Calculated properties

[MS0] MoAlOF2 in P4/mmm, constrained to the MoInOF2 lattice: computed E_gap = 0.0 eV
[PBEsol] BaCu2S2 in I4/mmm, -0.75% uniaxial strain along [110]: computed E_gap = 0.3 eV; vs measured: unstrained BaCu2S2 (phase not stated): band gap 2.3 eV
[r2SCAN] PdPt2Al in P4/mmm: computed E_gap = 0.0 eV
[LDA] S in Cmcm: computed E_gap = 1.3 eV; vs measured: S (native sulfur, Fddd): band gap 2.6 eV (approximate)
[OFR2] C2H10N2OTe3W in P21/c: computed E_gap = 1.4 eV
[evGW0@r2SCAN] ScGeBiTe4, 2D sheet: computed E_gap = 1.5 eV
[HSE12s] B2SbAs in Cm, +3% uniaxial strain along [100], other dimensions held: computed E_gap = 1.1 eV
[HSE06] LaLuCu2O5 in Cm, +3.6% uniaxial strain along [010]: computed E_gap = 0.0 eV
[LDA (VWN)] Li2MgI4 in Cmmm: computed E_gap = 3.3 eV
[r2SCAN+SOC] PdAuGa2 in P4/mmm: computed E_gap = 0.0 eV
[HSE06] diaboleite (H4Pb2CuO4Cl2): computed E_gap = 3.4 eV
[HSE06] Co2AgCu in P4mm: computed E_gap = 0.0 eV